First-principles data

orthorhombic Al2 Nb1 O8 Ta1 (Immm, no. 71) / SevenNet-0 (machine-learned potential) / bulk modulus: 206 GPa
orthorhombic C3 Hf1 Nb1 Ta1 (Imm2, no. 44) / PET-OMAD-S (machine-learned potential) / bulk modulus: 272 GPa
orthorhombic Hf2 N4 Ti1 Zr1 (Pmmm, no. 47) / MACE-MPA-0 (machine-learned potential) / bulk modulus: 271 GPa
monoclinic Al2 As2 Ga3 In1 Sb4 (C2, no. 5) / MACE-MPA-0 (machine-learned potential) / bulk modulus: 48 GPa
Ga2Te2S (Cc) / PET-OMAD-S (machine-learned potential) / bulk modulus: 25 GPa
rhombohedral Al1 Ga1 In2 Sb4 (R3m, no. 160) / MACE-MPA-0 (machine-learned potential) / bulk modulus: 44 GPa
orthorhombic Al5 Cu3 Ir1 (Imm2, no. 44) / PET-OMat-S (machine-learned potential) / bulk modulus: 110 GPa
HfMoFe2Sb2 (R3m) / PET-OMat-S (machine-learned potential) / bulk modulus: 140 GPa
tetragonal Al1 Ga1 Ni1 Pd1 (P4mm, no. 99) / PET-OMat-S (machine-learned potential) / bulk modulus: 144 GPa
hexagonal zirconium(IV) carbide (P63/mmc, no. 194) / MACE-MPA-0 (machine-learned potential) / bulk modulus: 229 GPa; vs experiment: ZrC (Fm-3m): bulk modulus = 206 GPa (298 K)
trigonal B3 Ga2 In1 N3 P3 (P31m, no. 157) / DFT (PBE) / bulk modulus: 146 GPa
Al4ZrTiO10 (Amm2) / DFT (PBEsol) / bulk modulus: 181 GPa
GeSb2S2Te2 (R3m) / rVV10 / bulk modulus: 37 GPa
hexagonal N2 Nb1 Ta1 (P-6m2, no. 187) / DFT (PBEsol) / bulk modulus: 356 GPa
tetragonal Al8 Cu1 Mo2 Ni1 (P4/mmm, no. 123) / SevenNet-l3i5 (machine-learned potential) / bulk modulus: 112 GPa
tetragonal B2 N1 P1 (P-4m2, no. 115) / DFT (PBE) / bulk modulus: 221 GPa
orthorhombic Ge2 Pd1 Pt1 (Pmn21, no. 31) / PET-MAD-S 1.6 (machine-learned potential) / bulk modulus: 130 GPa
monoclinic C6 Ge1 Si2 Sn3 (Cm, no. 8) / DFT (PBE) / bulk modulus: 152 GPa
zinc-blende SnC (F-43m) / DFT-LDA / bulk modulus: 143 GPa
hexagonal Mo1 Se1 Te1 (P63mc, no. 186) / rev-vdW-DF2 / bulk modulus: 46 GPa
tetragonal Co1 Fe2 Pd1 (P4/mmm, no. 123) / SevenNet-l3i5 (machine-learned potential) (remark: doubtful: it relaxed to a cell whose proportions differ from the given one's by over 8%) / bulk modulus: 148 GPa
InGaS3 (Cm) / DFT (PBE) / bulk modulus: 24 GPa
Cs2BrCl (Fm-3m) / DFT (PBE) / bulk modulus: 13 GPa
monoclinic S1 Sb4 Se2 Te3 (C2/m, no. 12) / SevenNet-l3i5 (machine-learned potential) / bulk modulus: 13 GPa